A loss peak (mostly the O-H stretch of weakly hydrogen-bonded OH bonded to Si; the higher in wavenumber of 2 such) in the infrared difference spectrum (after less before, reacting groups only, field normal to the surface, 20 cm-1 line width) of the step O-H* + SiMe3(OEt) → O-SiMe2(OEt)* + CH4 on OH-terminated α-cristobalite SiO2(101) with 4.9 single Si-OH groups per nm² (1.6 nm² cell) was studied in r2SCAN+rVV10 (remark: not checked against measurements; the product may have lower forms), where its infrared intensity lost (per cell, as that of one line of the same height) equals 7.6 km/mol.

A loss peak (mostly the Ge-H stretch of GeH bonded to three Ge) in the infrared difference spectrum (after less before, reacting groups only, field normal to the surface, 20 cm-1 line width) of the step PH3(g) → PH2* + H* (at two bonded surface atoms (bare Ge and bare Ge)) on otherwise H-saturated Ge(110) surface (1.4 nm² cell) was studied in r2SCAN+rVV10 (remark: not checked against measurements; the product may have lower forms), where its infrared intensity lost (per cell, as that of one line of the same height) equals 17 km/mol.

A loss peak (mostly the N-H stretch of weakly hydrogen-bonded NH bonded to three Al) in the infrared difference spectrum (after less before, reacting groups only, field normal to the surface, 20 cm-1 line width) of the step N-H* + N-Hf(NH2)3* → (N)2Hf(NH2)2* + NH3 (earlier: HfCl4 binds at N-H and loses Cl as HCl, then NH3 replaces the grafted group's Cl with NH2, releasing HCl (three times)) on AlN(10-10) passivated with one NH2 group on every outermost Al and one H atom on every outermost N (0.9 nm² cell) was studied in r2SCAN+rVV10 (remark: not checked against measurements; the product may have lower forms), where its infrared intensity lost (per cell, as that of one line of the same height) equals 10 km/mol.

Within r2SCAN+rVV10, a loss peak (mostly the antisymmetric deformation of CH3 bonded to N) in the infrared difference spectrum (after less before, reacting groups only, field normal to the surface, 20 cm-1 line width) of the step NMe2* → NMe* + CH3* (earlier: NMe2 is adsorbed alone) on bare Ru(0001) surface (1.0 nm² cell) (remark: not checked against measurements; the product may have lower forms) is found to have an infrared intensity lost (per cell, as that of one line of the same height) of 4.2 km/mol.

A loss peak (mostly the O-H stretch of hydrogen-bonded OH bonded to Ga and In) in the infrared difference spectrum (after less before, reacting groups only, field normal to the surface, 20 cm-1 line width) of the step O-H* + O-AlMe2* → (O)2AlMe* + CH4 (earlier: AlMe3 monomer binds at O-H and loses Me as CH4) on amorphous InGaZnO4 with 6.9 OH/nm² (1.2 nm² cell) was studied in r2SCAN+rVV10 (remark: not checked against measurements; one small patch, and a learned potential made the glass; noisy force constants; the product may have lower forms), where its infrared intensity lost (per cell, as that of one line of the same height) equals 9.6 km/mol.

A loss peak (mostly the bend of NH bonded to two Si) in the infrared difference spectrum (after less before, reacting groups only, field normal to the surface, 20 cm-1 line width) of the step N-H* + N-HfCl3* → (N)2HfCl2* + HCl (earlier: HfCl4 binds at N-H and loses Cl as HCl) on β-Si3N4(0001) with 6.0 NH2 and 6.0 NH per nm² (1.5 nm² cell) was studied in r2SCAN+rVV10 (remark: not checked against measurements; the product may have lower forms), where its infrared intensity lost (per cell, as that of one line of the same height) equals 5.8 km/mol.